DFT results

adsorbate-free Cu(110) surface, ordered monolayer of the phosphonic acid C6H7O3P (R-PO(OH)2 → RPO3H* + ½ H2, R = phenyl); optB88-vdW on rev-vdW-DF2 geometries (remark: not checked against measurements; a thicker slab binds a little more weakly; a small difference, which magnifies errors); reaction energy per additional molecule as coverage goes from 3.19 to 3.72 nm⁻² (negative if favourable): -3.6 eV
adsorbate-free Al(111) surface, ordered monolayer of the carboxylic acid C5H10O2 (R-COOH → RCOO* + ½ H2, R = butyl); optB88-vdW on rev-vdW-DF2 geometries (remark: not checked against measurements; a thicker slab binds a little more weakly; a small difference, which magnifies errors); reaction energy per additional molecule as coverage goes from 3.63 to 4.15 nm⁻² (negative if favourable): -1.9 eV; reaction energy per additional molecule as coverage goes from 4.15 to 4.84 nm⁻² (negative if favourable): -2.3 eV
adsorbate-free Ta(110) surface, ordered monolayer of the phosphonic acid C6H2F5O3P (R-PO(OH)2 → RPO3H* + ½ H2, R = pentafluorophenyl); rev-vdW-DF2 (remark: not checked against measurements; a small difference, which magnifies errors); reaction energy per additional molecule as coverage goes from 3.26 to 3.72 nm⁻² (negative if favourable): -1.2 eV; reaction energy per additional molecule as coverage goes from 3.72 to 4.35 nm⁻² (negative if favourable): -3.2 eV
adsorbate-free Ag(111) surface, ordered monolayer of the alcohol C12H26O (R-OH → RO* + ½ H2, R = dodecyl); rev-vdW-DF2 (remark: not checked against measurements; a small difference, which magnifies errors); reaction energy per additional molecule as coverage goes from 3.97 to 4.63 nm⁻² (negative if favourable): -0.7 eV; reaction energy per additional molecule as coverage goes from 4.63 to 5.56 nm⁻² (negative if favourable): -0.4 eV
adsorbate-free Ni(111) surface, ordered monolayer of the alcohol C10H5F17O (R-OH → RO* + ½ H2, R = 1H,1H,2H,2H-perfluorodecyl); BEEF-vdW on rev-vdW-DF2 geometries (remark: not checked against measurements; a small difference, which magnifies errors); reaction energy per additional molecule as coverage goes from 2.40 to 2.75 nm⁻² (negative if favourable): -1.2 eV; reaction energy per additional molecule as coverage goes from 2.75 to 3.21 nm⁻² (negative if favourable): -0.4 eV
unmodified AlN (10-10) surface, ordered monolayer of the phosphonic acid C12H11O3P (R-PO(OH)2 → RPO3H* + H*, R = biphenyl-4-yl, H* on a surface anion); rev-vdW-DF2 (remark: not checked against measurements; a small difference, which magnifies errors; at one density or more, protons moved, so the layer isn't quite the equation's product; at one density or more, the molecules pull a cation off the surface, and may etch it); reaction energy per additional molecule as coverage goes from 3.24 to 4.32 nm⁻² (negative if favourable): -3.0 eV
adsorbate-free Pt(111) surface, ordered monolayer of the carboxylic acid C12H24O3 (R-COOH → RCOO* + ½ H2, R = 11-hydroxyundecyl); optB88-vdW on rev-vdW-DF2 geometries (remark: not checked against measurements; a small difference, which magnifies errors); reaction energy per additional molecule as coverage goes from 3.75 to 4.28 nm⁻² (negative if favourable): -2.0 eV; reaction energy per additional molecule as coverage goes from 4.28 to 5.00 nm⁻² (negative if favourable): -1.6 eV
adsorbate-free Rh(111) surface, ordered monolayer of the sulfonic acid C18H38O3S (R-SO3H → RSO3* + ½ H2, R = octadecyl); BEEF-vdW on rev-vdW-DF2 geometries (remark: not checked against measurements; a small difference, which magnifies errors); reaction energy per additional molecule as coverage goes from 3.22 to 4.02 nm⁻² (negative if favourable): -1.9 eV; reaction energy per additional molecule as coverage goes from 4.02 to 4.60 nm⁻² (negative if favourable): 0.1 eV
bare rutile TiO2(110), ordered monolayer of the carboxylic acid C11H5F17O2 (R-COOH → RCOO* + H*, R = 1H,1H,2H,2H-perfluorodecyl, H* on a surface anion); BEEF-vdW on rev-vdW-DF2 geometries (remark: not checked against measurements; sensitive to the slab's thickness; a small difference, which magnifies errors); reaction energy per additional molecule as coverage goes from 2.09 to 2.61 nm⁻² (negative if favourable): -2.0 eV
bare tetragonal SrTiO3(001), TiO2-ended, ordered monolayer of the phosphonic acid C18H39O3P (R-PO(OH)2 → RPO3H* + H*, R = octadecyl, H* on a surface anion); optB88-vdW on rev-vdW-DF2 geometries (remark: not checked against measurements; a small difference, which magnifies errors); reaction energy per additional molecule as coverage goes from 2.20 to 3.30 nm⁻² (negative if favourable): -6.1 eV; reaction energy per additional molecule as coverage goes from 3.30 to 4.95 nm⁻² (negative if favourable): -3.2 eV